First-principles data

O₂* on Ir(211) by RPBE//rev-vdW-DF2 (remark: the same calculation in rev-vdW-DF2 missed its lab check) -> Ead (negative = bound) -1.97 eV, reaction energy of formation from gaseous H₂O and gaseous H₂ 2.75 eV
SiF₃I/TaSi₂(10-12) (Si-terminated) by RPBE//rev-vdW-DF2 (remark: the same calculation in rev-vdW-DF2 missed its lab check) -> Ead (negative = bound) 0.15 eV, E_f (vs. HF(g), SiH₄(g), HI(g), H₂(g)) -3.83 eV
NH₂ adsorbed on silanol-terminated α-quartz SiO₂(0001), 9.7 geminal Si–OH nm⁻², intact molecule, surface coverage 0.70 nm^-2 by r2SCAN+rVV10 (remark: this method missed its lab check) -> energy of adsorption, negative when adsorption is favorable -0.44 eV
AlCl₃ adsorbed at the fluorinated (0001) face of α-Al₂O₃, 15.3 bridging F per square nanometre, intact molecule, surface coverage 0.73 nm^-2 by RPA@PBEsol//r2SCAN+rVV10 (remark: not checked against measurements; counts from the monomer, though the vapour can be largely dimers) -> energy of adsorption, negative when adsorption is favorable -0.23 eV